## α-Sr2CrO4
LDA+U results
density of states within about 0.2 eV of the Fermi energy: 0.301 states/eV per atom
spin polarization around the Fermi energy: 99.95 %
highest spin moment of any atom: 2.078 Bohr magnetons

## LuFe6Ge3Si3 (No. 187)
SevenNet-l3i5 (machine-learned potential) results
isotropic shear modulus μ (Hill approximation): 73.34 GPa
Young's modulus (Voigt–Reuss–Hill average): 190.9 GPa
elastic constant C11: 258.1 GPa
elastic constant C12: 127.0 GPa
elastic constant C13: 76.21 GPa
elastic constant C33: 372.2 GPa

## RhCo (No. 156)
DFT-PBE results
density of states within about 0.2 eV of the Fermi energy: 1.264 states/eV per atom
mean Fermi speed: 2.983 10⁵ m/s
spin polarization around the Fermi energy: -10.19 %
highest spin moment of any atom: 1.777 Bohr magnetons

## TiNiAl2 (Fm-3m), at 4.5 GPa
DFT-r2SCAN results
remark: doubtful
highest spin moment of any atom: 1.234 Bohr magnetons